First-principles data

Within r2SCAN, BaYZrPdAu (I4mm, no. 107) is found to have a calculated energy band gap of 0.00 eV.

Within GW (G0W0 from HSE06), Rb<sub>3</sub>VS<sub>4</sub> (I-43m, no. 217) is found to have a calculated energy band gap of 3.46 eV.

Within r2SCANh, ZnZrWO<sub>6</sub> (Pbcn, no. 60) is found to have a calculated energy band gap of 4.65 eV.

B<sub>6</sub>Se (R-3m, no. 166) was studied in HSE06, where its calculated energy band gap equals 0.66 eV.

Ni<sub>2</sub>Rh<sub>2</sub>O<sub>5</sub> (C2/c, no. 15) was studied in r2SCAN+U, where its calculated energy band gap equals 0.95 eV.

Within DD-r2SCANH, MgAl2O4 (R-3m) is found to have a calculated energy band gap of 6.21 eV.

Th<sub>3</sub>SiPON (R3m, no. 160) was studied in HSE06, where its calculated energy band gap equals 0.00 eV.

Within HSEsol, Li<sub>4</sub>SeS<sub>4</sub> (C2/m, no. 12) is found to have a calculated energy band gap of 2.40 eV.